Calculated properties

| formula | system | method | remark | result |
|---|---|---|---|---|
| elementary step CH3N(CH)CH2* + * → CH3NCH2* + CH* on Al-terminated RuAl(100) | - | r2SCAN+rVV10//rev-vdW-DF2 | not checked against measurements | reaction energy (each species adsorbed separately) 0.53 eV |
| amorphous InGaZnO4 of low density (5.53 g/cm³) | Zn atom (bonded to 4 O; 3.55 Å from the defect) at interstitial H (charge +1; as a hydroxyl; nearest metals Zn at 2.4 Å, Ga at 2.5 Å, Ga at 2.5 Å, In at 2.6 Å and In at 3.0 Å) | HSE06 on r2SCAN geometries | such values missed their lab check; a learned potential made the glass | quadrupole coupling C_Q of ⁶⁷Zn 20.3 MHz |
| Si(111), with one CH3 on each top Si atom | etch step (*Si)3Si(CH3) + HF(g) → (*Si)3SiF + CH4(g) (HF replacing CH3), 1.15 nm² cell | r2SCAN+rVV10 | - | change in the cell's outward dipole (at the transition state, from the surface before the step) -0.03 e Å; Hirshfeld charge of the reacting Si atom (at the transition state) 0.17 e; Hirshfeld charge of the reacting C atom (at the transition state) -0.15 e; Hirshfeld charge of the reacting F atom (at the transition state) -0.22 e; Hirshfeld charge of the reacting H atom (at the transition state) 0.04 e; change in the cell's outward dipole (after the step, with any gaseous product gone, from the surface before the step) -0.13 e Å |
| reaction Ni(acac)2* → Ni(CH3C(O)CC(CH3)O)(acac)* + H* on Al/Ni-terminated NiAl(110) precovered with 12.2 Al per nm² | 1.64 nm² cell, acac: acetylacetonate | rev-vdW-DF2 | this method missed its lab check on clean surfaces' barriers | energy of the transition state relative to the gas-phase reactant -1.95 eV |
| amorphous In-Ga-Zn-O (In:Ga:Zn = 5:1:6) | Zn atom (bonded to 4 O; to 5 O without the defect; 3.45 Å from the defect) at an O vacancy holding one H (charge -1; as H on metal; the missing O was bonded to 2 In and 2 Zn; nearest metals In at 1.6 Å, In at 1.9 Å, In at 2.5 Å, Zn at 2.5 Å and Zn at 2.8 Å) | LAK on r2SCAN geometries | such values missed their lab check; a learned potential made the glass; it may ionize in a larger cell; metals trap two of the electrons, and in HSE06 such forms are almost never as stable as charge +1; includes a lasting rearrangement of the glass | quadrupole coupling C_Q of ⁶⁷Zn 17.4 MHz |
| pristine Ru(0001) surface | reaction SiH2Cl* → SiH2* + Cl* (further dissociation; following SiH2Cl2 → SiH2Cl* + Cl*; the grafted Si is bonded to three Ru of the surface), 1.01 nm² surface cell | transition-state theory on RPBE//r2SCAN+rVV10 | not checked against measurements; a ligand had already left the adsorbed group, unlike in the equation; the starting fragment isn't quite the equation's | log10 of the rate constant of crossing the barrier in s⁻¹ (100 °C) 3.5; log10 of the rate constant of crossing the barrier in s⁻¹ (200 °C) 5.0; log10 of the rate constant of crossing the barrier in s⁻¹ (300 °C) 5.9; log10 of the rate constant of crossing the barrier in s⁻¹ (400 °C) 6.6 |
| the aqueous equilibrium [Ru(H2O)6]³⁺ + C2H2N3⁻ ⇌ [Ru(C2H3N3)(OH)(H2O)4]²⁺ + H2O | ligand, in any protonation state: 1,2,3-triazole | ωB97M-V/SMD//B3LYP-D4 with 12 explicit outer waters | this method missed its lab check; the method's mean absolute error on like measurements is 1.8 log units | log10 of the binding constant at 25 °C 15.9; standard Gibbs energy of reaction at 25 °C -91.0 kJ/mol |
| O-doped monolayer MoS2, O substituting for S at 2.9 nm⁻² | removal of one surface atom as MoO3(g), 1.40 nm² surface cell | r2SCAN+rVV10 | not checked against measurements; an upper bound | removal energy (at the easiest site found, with any ligands taken from the surface) 12.63 eV |